Calculated properties

| compound | space group | functional | formation energy [eV/atom] |
|---|---|---|---|
| tetragonal ordered K₀.₅Rb₀.₅GaTe₂ | I422, tetragonal | rSCAN | -0.83 |
| tetragonal NaZn₂AlTe₄ | I4̄2m, tetragonal | PET-OMat-S (machine-learned potential) | -0.54 |
| rhombohedral BaCaPI | R3m, rhombohedral | AM05 | -1.58 |
| monoclinic HfSnSe₂Te₂ | C2/m, monoclinic | rVV10 | -0.58 |